Calculated properties

We ran DD-RSH-CAM on a Cl dopant on an O site (Cl_O) in ZrO2 (Pca2_1) (at the 4a Wyckoff position with 3 Zr + 1 O neighbours, average distance 2.23 Å) and found that its distance from the Cl atom to its nearest neighbour, Zr (charge +1) is 2.39 Å, its displacement of the Cl atom from the lattice site (charge +1) is 0.30 Å, its distance from the Cl atom to its nearest neighbour, Zr (charge -1) is 2.43 Å and its displacement of the Cl atom from the lattice site (charge -1) is 0.27 Å.